Simulation summary

crystal  space group  system  functional  remark  result
YScAg₂  P4/mmm  -  r²SCAN  -  resistivity times mean free path, ρλ (in the basal plane) 11.51 10⁻¹⁶ Ω m²; resistivity times mean free path, ρλ (along c) 14.23 10⁻¹⁶ Ω m²
TaNiAs  P6₃/mmc  -  HSE  -  volume 14.3 Å³/atom
ScCuTe₂  P4̄2₁m  -  r²SCAN  -  lowest optical phonon at the zone centre (negative if imaginary) 48.81 cm⁻¹
Y₃Sc₂GaN₆  C2/m  -  GGA-PBEsol  -  lowest optical phonon at the zone centre (negative if imaginary) -175.8 cm⁻¹
Ca₂MgSe₃  Immm  -  HSE  -  volume 24.3 Å³/atom
AgBiF₄  I4₁/amd  +1.6% (001) biaxial strain  WC  -  calculated band gap 3.05 eV
CuCd₂InS₄  I4̄2m  -  GGA-PBEsol  doubtful: the gap is so narrow that the bands may be inverted  electron effective mass 0.05 m_e
SnTiSiGeO₇  P1  in the SnHfSiGeO₇ lattice  GGA-PBEsol  -  lowest optical phonon at the zone centre (negative if imaginary) 70.85 cm⁻¹
Ca2NiPt3  R-3m  -  HSE  -  volume 17.8 Å³/atom
RbNaCdSe₂  I4̄m2  -  r²SCAN  -  volume 29.4 Å³/atom
MgRuGa  Pmmm  +0.8% (100) biaxial strain  HSE  -  volume 18.1 Å³/atom
Sc₃Zn₂Ga  P3̄m1  -0.8% (0001) biaxial strain  v2-sregTM  -  density of states within about 0.2 eV of the Fermi level 0.735 states/eV per atom